crystal	symmetry	case	functional	D(E) averaged from about 0.4 eV below to about 0.4 eV above E_F [states/eV per atom]	spin polarization ratio near the Fermi energy [%]	total magnetic moment per cell [μB]	maximum site-projected spin moment [μB]
Mn3SnGe2	P6/mmm, No. 191	lead-for-tin substitution, 1/6 substitution	PBEsol	0.603	-9.66	34.11	2.023